DFT results

r2SCAN meta-GGA run on Sc₂AlBN₄ (Cm) (remark: doubtful) finished: conduction-band effective mass = 0.98 m_0
DFT (PBEsol) run on AlTaO4 (Cmmm) finished: E_form = -2.98 eV/atom
DFT-LDA run on V₂O₅ (I4/mmm) finished: density of electronic states g(E) within roughly 0.2 eV on either side of the Fermi level = 0.303 states/eV per atom
DFT-LDA run on HfZr2CN2 (C2/m) finished: density of electronic states g(E) within roughly 0.4 eV on either side of the Fermi level = 0.274 states/eV per atom
PET-OMat-S (machine-learned potential) run on ordered Ta₀.₅Nb₀.₅Se₄ (P422) finished: volume = 22.9 Å^3/atom
DFT-LDA run on inverse perovskite LiBaF₃ (remark: without LO-TO splitting) finished: top zone-centre optical mode = 446 1/cm
DFT (PBEsol) run on CuAlBi₂P₂ (C2) finished: average distance from the Bi site to its 4 nearest neighbors = 2.758 Å
DFT (PBE) run on TaSiC2 (P63mc) finished: a-axis length = 3.212 Å, unit-cell parameter c = 11.13 Å, calculated density = 7.782 g/cm³, avg. NN distance r_NN = 1.969 Å, shortest Si nearest-neighbour distance = 1.937 Å, first-shell Si bond distance (max.) = 1.946 Å